{"formula": "CuI", "sg": "P3m1", "case": "sheet, 1 monolayer", "xc": "PBE+D3(BJ)", "mean distance to the nearest neighbour [Å]": 2.606, "height between the outermost atoms [Å]": 3.884, "lattice constant a [Å]": 4.097}
{"formula": "TlGeF3", "sg": "P2_1/m", "case": "sheet, 1 monolayer", "xc": "HSE06@PBE", "calculated band gap [eV]": 5.49}